Simulation summary

| Formula | Space group | Case | Method | Remark | Result |
|---|---|---|---|---|---|
| Co | Fm-3m | substitutional Ni dopant, with 12.5% nickel | DFT-PBEsol | - | density of states within about 0.4 eV of the Fermi energy 1.128 states/eV per atom; near-E_F spin polarization -62.55 %; cell spin magnetic moment 11.96 μB; maximum site-projected spin moment 1.631 μB |
| Ti4VCrC4 | C2/m | - | DFT (LDA) | - | density of states within about 0.4 eV of the Fermi energy 0.550 states/eV per atom |
| Hf5ZrN6 | P-6m2 | neutral Hf vacancy (site 3 of 3), 48-atom cell | DFT (r2SCAN) | - | density of states within about 0.4 eV of the Fermi energy 0.236 states/eV per atom |
| PtTe | R-3m | P at the Te position, +1% biaxial strain in the (0001) plane, 1/14 doping | PW91 | - | density of states within about 0.4 eV of the Fermi energy 0.455 states/eV per atom |
| ordered Sn0.5Ge0.5 | Imm2 | Al at the Sn position (site 5 of 5), site fraction 1/15 | DFT (r2SCAN) | - | density of states within about 0.4 eV of the Fermi energy 0.112 states/eV per atom |
| Mo3W4 | I4/mmm | neutral vacant W site (next to 4 Mo and 4 W), 35-atom supercell | DFT-PBEsol | - | density of states within about 0.4 eV of the Fermi energy 0.555 states/eV per atom |
| NiCoFe4Mn2 | P4mm | - | LAK | - | density of states within about 0.4 eV of the Fermi energy 0.519 states/eV per atom; near-E_F spin polarization -52.14 %; maximum site-projected spin moment 3.505 μB |
| TaWSe2Te2 | P3m1 | Bi at the Se position (next to 3 W), site fraction 1/8 | rev-vdW-DF2 | doubtful | density of states within about 0.4 eV of the Fermi energy 0.528 states/eV per atom |
| CoLiO2 | P4/mmm | - | MS2 | - | density of states within about 0.4 eV of the Fermi energy 0.467 states/eV per atom; near-E_F spin polarization -37.65 %; maximum site-projected spin moment 1.434 μB |
| TaW3C4 | Pmm2 | - | DFT-PBEsol | - | density of states within about 0.4 eV of the Fermi energy 0.339 states/eV per atom |
| InTi2N | P63/mmc | C at the N position, site fraction 1/8 | DFT-PBE | - | density of states within about 0.4 eV of the Fermi energy 0.494 states/eV per atom |
| ordered TiSi0.875Ge0.125 | C2/m | neutral vacant Ti site (site 1 of 3), 32-atom supercell | DFT-PBE | - | density of states within about 0.4 eV of the Fermi energy 0.626 states/eV per atom |
| WSiC2 | P63mc | Ga substituting for Si, 1 in 8 | DFT-PBE | - | density of states within about 0.4 eV of the Fermi energy 0.381 states/eV per atom |
| ZrVCoSi2 | I-4m2 | - | DFT (r2SCAN) | - | density of states within about 0.4 eV of the Fermi energy 0.534 states/eV per atom; near-E_F spin polarization 32.42 %; maximum site-projected spin moment 1.207 μB |
| Si3C | P3m1 | neutral H interstitial, 36-atom supercell | DFT-PBEsol | - | density of states within about 0.4 eV of the Fermi energy 0.198 states/eV per atom |
| CsCl-type LiHg | Pm-3m | - | SCAN | - | density of states within about 0.4 eV of the Fermi energy 0.297 states/eV per atom |
| Ti3C2Ge MAX phase | - | - | LAK | - | density of states within about 0.4 eV of the Fermi energy 0.301 states/eV per atom |
| Al2W3HfC2 | P3m1 | - | DFT (LDA) | - | density of states within about 0.4 eV of the Fermi energy 0.427 states/eV per atom |
| W2NbTaSe8 | Pmm2 | Bi at the Se position (site 3 of 4), site fraction 1/16 | PBE+D3(BJ) | - | density of states within about 0.4 eV of the Fermi energy 0.317 states/eV per atom |
| Hf2CSn MAX phase | - | - | DFT-PBE | doubtful | density of states within about 0.4 eV of the Fermi energy 0.365 states/eV per atom |
| L21 InCu2La | - | neutral In-on-La antisite, 32-atom supercell | DFT (r2SCAN) | - | density of states within about 0.4 eV of the Fermi energy 0.411 states/eV per atom |
| WMg | Cmmm | Cd at the Mg position, -1% biaxial strain in the (010) plane, 1/18 doping | DFT-PBEsol | - | density of states within about 0.4 eV of the Fermi energy 0.571 states/eV per atom |
| ordered Zr0.5Ti0.5Si | Pmc21 | Hf at the Zr position, with 25% hafnium | DFT-PBEsol | - | density of states within about 0.4 eV of the Fermi energy 0.367 states/eV per atom |
| ordered Si0.5Sn0.5 | Cm | - | DFT-PBEsol | - | density of states within about 0.4 eV of the Fermi energy 0.117 states/eV per atom |
| AuLi2Ge | F-43m | - | DFT (r2SCAN) | - | density of states within about 0.4 eV of the Fermi energy 0.237 states/eV per atom |
| IrRhO4 | Cmmm | vanadium at the Rh position, site fraction 1/4 | DFT-PBEsol | - | density of states within about 0.4 eV of the Fermi energy 0.477 states/eV per atom; near-E_F spin polarization 9.82 %; cell spin magnetic moment 0.548 μB; maximum site-projected spin moment 0.482 μB |
| AlBSb2 | R3m | Ge at the B position, site fraction 1/7 | DFT (LDA) | - | density of states within about 0.4 eV of the Fermi energy 0.131 states/eV per atom |
| WCoB | Pnma | - | DFT-PBEsol | - | density of states within about 0.4 eV of the Fermi energy 0.435 states/eV per atom |
| B3N2P | P3m1 | Si at the P position, site fraction 1/4 | DFT (r2SCAN) | - | density of states within about 0.4 eV of the Fermi energy 0.057 states/eV per atom |
| 2H-TaS2 | - | - | PBE+D3(BJ) | doubtful | density of states within about 0.4 eV of the Fermi energy 0.619 states/eV per atom |
| C11b NbSi2 | - | neutral vacant Si site, 27-atom supercell | DFT (LDA) | - | density of states within about 0.4 eV of the Fermi energy 0.421 states/eV per atom |
| CuPt-type GaAs0.5Sb0.5 | - | neutral As self-interstitial, 28-atom supercell | PBE+D3 | - | density of states within about 0.4 eV of the Fermi energy 0.122 states/eV per atom |